First-principles data

Task: estimate the hybrid DFT (HSE06) result for Rb2GeCl4 in No. 12.
Answer: volume per atom 30 Å^3/atom

Q: What does SevenNet-l3i5 (machine-learned potential) give for Pb2NbIrO6 in No. 225?
A: The polycrystalline longitudinal elastic wave velocity v_l is 5.371 km s⁻¹, the transverse wave speed c_T in a polycrystalline solid is 2.537 km s⁻¹ and the Debye temperature from elastic constants is 358.1 K.

Q: What does DFT-PBEsol give for In4HgTe3 in Pmmm?
A: The volume per atom is 29 Å^3/atom.

Q: What does GW (G0W0 from HSE06) give for KYHfTiO6 in No. 216 (under 2 GPa pressure)?
A: The calculated min. direct gap is 4.339 eV.

Task: estimate the r2SCAN+D3(BJ) result for Si2H4O2SSe in No. 7.
Answer: volume per atom 14 Å^3/atom

Task: estimate the DFT-PBEsol result for NbRh2Co in No. 123.
Answer: Debye temperature from elastic constants 520.1 K

Task: estimate the DFT (r2SCAN) result for V5InC2 in Immm (on the lattice of V5AlC2).
Answer: average distance from each atom to its closest neighbor 2.152 angstrom and mean In-site bond distance (CN = 12) 2.766 angstrom

Q: What does MS0 give for MgHf4N5 in I4/m (+0.75% uniaxial strain along [001])?
A: The D(E) averaged from about 0.2 eV below to about 0.2 eV above E_F is 0.201 states/eV per atom.

Task: estimate the SevenNet-0 (machine-learned potential) result for YNi3B2 in No. 191 (remark: without LO-TO splitting).
Answer: ω_max(Γ) 544 1/cm

Q: What does DFT (r2SCAN) give for RbCaSbCl6 in No. 149?
A: The CBM effective mass is 1.24 mₑ.

Task: estimate the DFT (r2SCAN) result for Ba2RuPbS6 in No. 123 (under 2 GPa pressure).
Answer: volume per atom 24 Å^3/atom

Q: What does PET-OMat-S (machine-learned potential) give for La3Ni2S6 in I4/mmm (+2.4% biaxial strain in the (001) plane)?
A: The strain energy per atom is 11.69 meV per atom and the direction-averaged in-plane stress σ_ip (positive for tension) is 3.476 GPa.

Task: estimate the hybrid DFT (HSE06) result for ZrTi2S in No. 63.
Answer: formation enthalpy -1.0 eV atom⁻¹

Q: What does BLYP give for FePd2PtNi4 in Pmmm (on the lattice of FeCo2PtNi4)?
A: The total magnetic moment per atom is 0.8 μB/atom.

Task: estimate the DFT-PBEsol result for Ba2SrBr6 in No. 189.
Answer: volume per atom 31 Å^3/atom

Q: What does DFT-PBEsol give for Hf3Au3Zn3Al2Ga in No. 2?
A: The D(E) averaged from about 0.4 eV below to about 0.4 eV above E_F is 0.451 states/eV per atom.